Simulation summary

PET-MAD-S 1.6 (machine-learned potential) predicts that Ag₃Pd in Pm3̄m has a modulus of rigidity (Hill average) of 30.82 GPa, an E_VRH of 83.87 GPa, a mixing enthalpy (reference states: Ag and Pd, both in space group Fm3̄m) of -57.87 meV atom⁻¹, a Hill-averaged Poisson ratio of 0.360, a longitudinal acoustic velocity (polycrystalline average) of 3.639 km s⁻¹ and a transverse sound velocity vt of the polycrystalline aggregate of 1.700 km s⁻¹.